r²SCAN gives the Ti3P-type Ta3Si(210) surface a work function φ of 3.84 eV.
r²SCAN predicts that the (311) surface of ReOs in Pmma has a work function φ of 4.57 eV.
r²SCAN predicts that the V5SiC2(110) surface in Immm, No. 71 has a work function φ of 4.00 eV.
r²SCAN predicts that the HfZr3O(11-20) surface in R-3, No. 148 has a work function φ of 3.68 eV.
r²SCAN gives the L12 ScIr3(111) surface in Pm-3m, No. 221 a work function φ of 4.50 eV.
r²SCAN gives the HfNi2Si3(112) surface in I4/mmm, No. 139 (nonmagnetic calculation) a work function φ of 4.38 eV.
r²SCAN gives the Sc2AsSe(10-12) surface in P6_3/mmc, No. 194 a work function φ of 2.92 eV.
r²SCAN predicts that the HfCuSiAs(111) surface in P4/nmm, No. 129 has a work function φ of 4.37 eV.